Computed values

| Formula | Symmetry | System | Method | Remark | WF [eV] |
|---|---|---|---|---|---|
| SrAs | Immm | (100) surface, 13.7 Å film | rev-vdW-DF2 | doubtful | 2.95 |